First-principles data

Q: What does r²SCAN give for Al2HfSc9 in P4/mmm?
A: The Drude plasma frequency is 1.47 eV, the square root of the mean-square Fermi velocity is 1.43 ×10⁵ m/s, the ρλ is 36.6 ×10⁻¹⁶ Ω m², the smallest intraband plasma frequency is 1.06 eV, the largest principal value of ωp is 1.64 eV and the ρλ product along the best axis is 29.6 ×10⁻¹⁶ Ω m².